Calculated properties

orthorhombic TaNiB in Pnma was studied in DFT (PBEsol), where its net magnetization equals 0.0 μB/atom.
Within r2SCAN meta-GGA, tetragonal aluminium phosphate (AlPO4) in P4/m is found to have a net magnetization of 0.0 μB/atom.